DFT results

When substitutional B at the Al site 2.5 Å below the Al/Sc-terminated Al3Sc(111) surface is calculated with RPBE on rescaled rev-vdW-DF2 geometries (remark: the same calculation in rev-vdW-DF2 missed its lab check on pure metals), the substitution energy of B for Al (B referenced to gas-phase BH3 minus 3/2 H2, Al to solid Al) is 1.13 eV and the E_segr from a like site at 4.9 Å depth to this site (negative if exothermic) is -0.13 eV.

When Ga substituting for one Mo atom at a depth of 1.2 Å in Si-terminated hexagonal MoSi2(10-11) (Ga relaxes off the site) is calculated with BEEF-vdW on rescaled rev-vdW-DF2 geometries (remark: the same calculation in rev-vdW-DF2 missed its lab check on pure metals), the substitution energy of Ga for Mo (Ga referenced to gas-phase GaH3 minus 3/2 H2, Mo to solid Mo) is 0.27 eV and the E_segr from a like site at 4.6 Å depth to this site (negative if exothermic) is -2.36 eV.

When S in place of one Rh atom 1.2 Å below the Rh(110) surface (S relaxes off the site) is calculated with rev-vdW-DF2 (remark: this method missed its lab check on pure metals), the formation energy of substitutional S on the Rh site relative to H2S(g) − H2(g) and Rh(s) is -1.44 eV and the E_segr from a like site at 5.2 Å depth to this site (negative if exothermic) is -2.25 eV.

We ran rev-vdW-DF2 on Si in place of one Mo atom 2.1 Å below the Mo(110) surface (remark: this method missed its lab check on pure metals) and found that its energy to replace one molybdenum atom with silicon using the elemental solids as reservoirs is -0.32 eV and its E_segr from a like site at 4.4 Å depth to this site (negative if exothermic) is 0.12 eV.

We ran RPBE on rescaled rev-vdW-DF2 geometries on one Ta solute atom at a top-plane substitutional site of the Ir(211) stepped surface (remark: the same calculation in rev-vdW-DF2 missed its lab check on pure metals) and found that its energy to replace one iridium atom with tantalum using the elemental solids as reservoirs is -1.56 eV and its E_segr from a like site at 4.6 Å depth to this site (negative if exothermic) is 0.40 eV.

We ran RPBE on rescaled rev-vdW-DF2 geometries on the IrAl(110) slab with one P atom substituted at the Ir site 2.3 Å below its Al/Ir-terminated surface (P relaxes off the site) (remark: the same calculation in rev-vdW-DF2 missed its lab check on pure metals) and found that its substitution energy of P for Ir (P referenced to gas-phase PH3 minus 3/2 H2, Ir to solid Ir) is 2.41 eV and its E_segr from a like site at 4.4 Å depth to this site (negative if exothermic) is -0.91 eV.

When the NiAl(110) slab with one Br atom substituted at the Ni site 0.2 Å below its Al/Ni-terminated surface (Br relaxes off the site) is calculated with BEEF-vdW on rescaled rev-vdW-DF2 geometries (remark: the same calculation in rev-vdW-DF2 missed its lab check on pure metals), the substitutional defect formation energy E_f (Br source: gaseous HBr − ½ H2, Ni sink: ferromagnetic solid Ni) is -0.35 eV and the E_segr from a like site at 4.2 Å depth to this site (negative if exothermic) is -5.45 eV.

We ran BEEF-vdW on rescaled rev-vdW-DF2 geometries on niobium incorporated at one Si lattice site 6.1 Å beneath the CoSi2(111) surface (Si-terminated) (remark: the same calculation in rev-vdW-DF2 missed its lab check on pure metals; the thin clean slab is slightly more stable with its upper planes slid) and found that its energy to replace one silicon atom with niobium using the elemental solids as reservoirs is 0.50 eV.